Crystal & System & Method & Remark & Energy of the transition state less that on the clean surface, both relative to the gas [eV] \\
\hline
reaction Cu(hfac)(vtms)* → Cu(hfac)* + vtms* on Al-terminated θ-CuAl2(001) precovered with 1.6 hfac per nm² & 1.83 nm² cell, hfac: hexafluoroacetylacetonate, vtms: vinyltrimethylsilane, SiC5H12 & r2SCAN+rVV10//rev-vdW-DF2 & the same calculation in rev-vdW-DF2 missed its lab check on clean surfaces' barriers; the surface itself rearranges; the layer rearranges into a higher form than its reference, and a lower one may exist; it binds differently on the clean surface; the clean surface's value is doubtful; further bonds break past the saddle & 0.75 \\
reaction Mo(PhEt)2* → Mo(cyclo[C(CHCH3)CHCHCHCHCH])(PhEt)* + H* on Mo(321) precovered with 7.8 H per nm² & 1.67 nm² cell, PhEt: ethylbenzene & RPBE//rev-vdW-DF2 & it binds differently on the clean surface & 1.35 \\
reaction AlH3(N(CH3)3)* → AlH2(N(CH3)3)* + H* on Rh(111) precovered with 1.3 hfac per nm² & 1.57 nm² cell, hfac: hexafluoroacetylacetonate & RPBE//rev-vdW-DF2 & the clean surface's value is doubtful; the clean surface's cell may differ in width & -0.42 \\
reaction Ru(Me-amd)2(CO)2* → Ru(Me-amd)(CO)2* + Me-amd* on Ru(0001) precovered with 13.2 Al per nm² & 1.59 nm² cell, Me-amd: N,N'-dimethylacetamidinate & rev-vdW-DF2 & this method missed its lab check on clean surfaces' barriers; the surface itself rearranges; the search may have missed a lower arrangement of the layer; the clean surface was searched harder than the layer; DFT didn't follow the whole path; it binds differently on the clean surface & 2.86 \\
reaction Ni(Me-amd)2* → Ni(Me-amd)* + Me-amd* on Al/Ni-terminated NiAl(110) precovered with 21.9 Ni per nm² & 1.64 nm² cell, Me-amd: N,N'-dimethylacetamidinate & optB88-vdW//rev-vdW-DF2 & the same calculation in rev-vdW-DF2 missed its lab check on clean surfaces' barriers; DFT didn't follow the whole path; it binds differently on the clean surface & -1.10 \\
Si3H8(ads) → SiH3SiHSiH3(ads) + H(ads) over EtCp-precovered (1.9 per nm²) Co/Si-terminated CoSi(100) & A = 1.56 nm² & rev-vdW-DF2 & this method missed its lab check on clean surfaces' barriers; the barrier may be too high, as the path starts above the reactants' lowest state; the clean surface's cell may differ in width; the clean surface's value is doubtful & 0.81 \\
reaction Ni(acac)2* → Ni(acac)* + acac* on Ni/Si-terminated NiSi(111) precovered with 7.8 Ni per nm² & 1.54 nm² cell, acac: acetylacetonate & optB88-vdW//rev-vdW-DF2 & the same calculation in rev-vdW-DF2 missed its lab check on clean surfaces' barriers; the surface itself rearranges; DFT didn't follow the whole path; the clean surface's value is doubtful; it binds differently on the clean surface & 0.37 \\
Langmuir–Hinshelwood step Si2H6* + Cl* → SiH3SiH2* + HCl* on Cl-precovered (9.2 Cl per nm²), Si-terminated TaSi2(10-12) & A = 1.53 nm² & r2SCAN+rVV10//rev-vdW-DF2 & the same calculation in rev-vdW-DF2 missed its lab check on clean surfaces' barriers; the layer has a lower arrangement that the search missed; the barrier may be too high, as the path starts above the reactants' lowest state; the surface itself rearranges; may include a further rebuilding of the surface; the layer is metastable; the clean surface was searched harder than the layer; it binds differently on the clean surface & 3.25 \\
the reaction (CH3)2NNH2* → CH3N(CH2)NH2* + H* on Ir(111) precovered with 7.8 CO per nm² & 1.03 nm² cell & RPBE//rev-vdW-DF2 & the layer rearranges into a higher form than its reference, and a lower one may exist & 2.13 \\
the reaction MoOCl4* → MoOCl3* + Cl* on Si-terminated tetragonal MoSi2(112) precovered with 6.5 Cl per nm² & 1.24 nm² cell & r2SCAN+rVV10//rev-vdW-DF2 & the same calculation in rev-vdW-DF2 missed its lab check on clean surfaces' barriers; the saddle has no imaginary mode on a rigid slab; the surface itself rearranges; the layer rearranges into a higher form than its reference, and a lower one may exist; may include a further rebuilding of the surface; it binds differently on the clean surface & 2.23 \\
SiCl3(ads) → SiCl2(ads) + Cl(ads) over Si-precovered (14.4 per nm²) Ru/Si-terminated RuSi(110) of the CsCl type & A = 0.97 nm² & r2SCAN+rVV10//rev-vdW-DF2 & the same calculation in rev-vdW-DF2 missed its lab check on clean surfaces' barriers; the clean surface's value is doubtful & 0.68 \\
the reaction SiHCl3* → SiCl3* + H* on Si-terminated Mo3Si(110) precovered with 16.3 O per nm² & 1.35 nm² cell & RPBE//rev-vdW-DF2 & the surface itself rearranges; counts from the reactant's rearranged layer; the top may be too high, as its layer is in a higher form than the reactant's; the search may have missed a lower arrangement of the layer; may include a further rebuilding of the surface; only an estimate, as no saddle converged; it binds differently on the clean surface; the clean surface's value is doubtful & 1.39 \\